Simulation summary

SSeZr, 2D sheet by PET-OMAD-S (machine-learned potential) → lowest zone-center optical phonon frequency (negative if imaginary) 114.9 cm⁻¹
TiVSi4 (space group P2/c), -1% uniaxial strain along [100] by CHGNet 0.3.0 (machine-learned potential) → atomic volume 13.4 Å³ per atom